DFT results

A neutral Si vacancy (site 1 of 4) in Si4CGe3 [R3m] (32-atom cell, from the pure elements) was studied in PET-OMat-S (machine-learned potential), where its defect formation enthalpy ΔHf equals 1.85 eV.
Measurements on undoped Zr3N4 (cubic (c-Zr3N4), I-43d) find a band gap of 1.6 eV. A V_Zr⁰ center in Zr₃N₄ [I-43d] (28-atom cell) was studied in r2SCAN, where its calculated width of the largest electronic gap close to EF equals 1.595 eV and its calculated highest occupied to lowest unoccupied eigenvalue gap equals 0.266 eV.
The (110) surface of YScN₂ [P4/mmm] (9.5 Å film) was studied in HSE06, where its calculated electronic band gap equals 1.14 eV.
Within PBEsol, the (001) surface of ordered Sn₀.₅Ge₀.₅ [Pmma] (12.3 Å film, hydrogen-capped) is found to have a γ (relative to bulk and molecular H₂) of 0.779 J/m2.
Within PET-MAD-S 1.6 (machine-learned potential), a neutral B interstitial in AlCu [P-6m2] (36-atom cell, Cu-rich) is found to have a defect formation enthalpy ΔHf of 1.71 eV.
InAlO₃ [Cm] was studied in vdW-DF-C09, where its ΔEf equals -2.35 eV/atom.
Within LDA, the (010) surface of AlGa₂B₃N₆ [Cm] (12.9 Å film) (remark: doubtful: the cells may differ in a second way, such as a distortion that only some of them made, so their differences needn't come from the stated change) is found to have a VBM depth below vacuum of 5.10 eV.
cubic perovskite BaRuO₃ [Pm-3m] was studied in HSE06, where its calculated electronic band gap equals 0.00 eV.